Calculated properties

Formula, Symmetry, Theory, Result
tetragonal Sc₄Rh₃Ag, P4/mmm, r2SCAN meta-GGA, width of hyperbolic range 0.00 eV; mean interband ε2 from 800 to 2500 nm 35
tetragonal Li₂LaNpO₂Se₂, P4mm, r2SCAN meta-GGA, field gradient Vzz (Li) 0.034 ×10²¹ V/m²; field gradient's asymmetry (Li) 0.71; quadrupole coupling size (Li) 0.033 MHz; highest NQR line (Li) 0.018 MHz; field gradient Vzz (La) 7.94 ×10²¹ V/m²; field gradient's asymmetry (La) 0.00
orthorhombic YbAlAsO, Pmc2₁, r2SCAN meta-GGA, distance to the next valence band 0.00 eV
tetragonal CaCuAlSi₂, I4̄m2, r2SCAN meta-GGA, "electrons per atom (filled shells, Cu 3d) 9.7; band centre from the Fermi level (filled shells, Cu 3d) -4.06 eV; electrons per atom (filled shells, Al 3p) 2.3; band centre from the Fermi level (filled shells, Al 3p) -5.22 eV; electrons per atom (filled shells, Si 3p) 3.5; band centre from the Fermi level (filled shells, Si 3p) -4.00 eV"
orthorhombic VRuB₂, Pmc2₁, r2SCAN meta-GGA, quadrupole coupling size (Ru) 72.3 MHz; highest NQR line (Ru) 19.4 MHz
trigonal Cs₂Ga₂Sb₂O₇, P3̄m1, r2SCAN meta-GGA, nearest neighbours (Ga–O) 1.78 Å; nearest neighbours (Sb–O) 1.96 Å; nearest neighbours (Cs–O) 3.15 Å
monoclinic TaO₂F (tantalum dioxyfluoride), Cc, r2SCAN meta-GGA, volume 15 Å³ per atom
Ti2OsPdSb2, I-42d, r2SCAN meta-GGA, field gradient Vzz (Ti) -3.06 ×10²¹ V/m²; field gradient's asymmetry (Ti) 0.86; quadrupole coupling size (Ti) 18.3 MHz; highest NQR line (Ti) 3.60 MHz; field gradient Vzz (Sb) -3.08 ×10²¹ V/m²; field gradient's asymmetry (Sb) 0.96